## magnesium gallium fluoride MgGaF₅ in C222₁, magnesium vacancy (V(Mg)), in the growth environment that most promotes this defect
r2SCAN with HSE06 band edges results
formation energy with Fermi level in mid gap: 1.18 eV

## CsHoZnTe3 in Cmcm, Mg on Ho's site, in the growth that favours it most
r2SCAN+rVV10 with HSE06 band edges results
remark: further charges may be stable
formation energy with Fermi level in mid gap: -0.13 eV

## cesium potassium zirconium sulfide CsKZrS₃ in C2/c, potassium on the cesium site (K(Cs)), in the growth environment that most promotes this defect
r2SCAN+rVV10 with HSE06 band edges results
remark: further charges may be stable
formation energy with Fermi level in mid gap: 0.28 eV

## calcium zinc antimonide CaZn₂Sb₂ in P3̄m1, lithium incorporated on the calcium sublattice (Li(Ca)), in the growth environment that most promotes this defect
r2SCAN+rVV10 with HSE06 band edges results
formation energy with Fermi level in mid gap: -0.09 eV

## Ag₃SbSe₂S₂ in C2, fluorine incorporated on the sulfur sublattice (F(S)), in the growth environment that most promotes this defect
r2SCAN+rVV10 with HSE06 band edges results
remark: further charges may be stable
formation energy with Fermi level in mid gap: 1.11 eV

## platinum sulfide PtS in P4₂/m, sulfur vacancy (V(S)), in the growth environment that most promotes this defect
r2SCAN with HSE06 band edges results
remark: further charges may be stable
formation energy with Fermi level in mid gap: 2.84 eV

## spinel MgSc₂S₄, zirconium incorporated on the scandium sublattice (Zr(Sc)), in the growth environment that most promotes this defect
r2SCAN with HSE06 band edges results
remark: further charges may be stable
formation energy with Fermi level in mid gap: -0.54 eV

## CdZn3Se4 in Amm2, Se vacancy, site 2b at 0.5 0 0.86, in the growth that favours it most
r2SCAN+rVV10 with HSE06 band edges results
formation energy with Fermi level in mid gap: 1.14 eV